First-principles data

We ran hybrid DFT (HSE06) on Cu4Zr2Te5S (space group Cm) (+1.5% biaxial strain in the (001) plane) and found that its cell volume per atom is 25.0 Å^3/atom.
When CaFe2Si2 (space group I4/mmm) (-3% uniaxial strain along [001]) is calculated with DFT (r2SCAN) (remark: doubtful), the energy difference ΔE with respect to the unstrained lattice is 6.929 meV atom⁻¹ and the uniaxial stress (tension positive) is -4.621 GPa.
When 3R-YCuO2 is calculated with B1WC, the computed lowest direct band-gap energy E_dir is 4.001 eV.
We ran DFT (r2SCAN) on Ba3Sc2Cu2O5S2 (space group I4/mmm) (+0.5% biaxial strain in the (110) plane) and found that its electron effective mass m* is 0.46 m0.